DFT results

Q: What does r²SCAN+rVV10 give for zinc blende ZnO with Mg on 41.7% of the cation sites (stress-free, one quasi-random Zn28Mg20O48 cell)?
A: The mean Zn charge state from Bader partitioning, positive for electron loss is 1.26 e, the mean Mg charge state from Bader partitioning, positive for electron loss is 1.73 e and the mean O charge state from Bader partitioning, positive for electron loss is -1.46 e.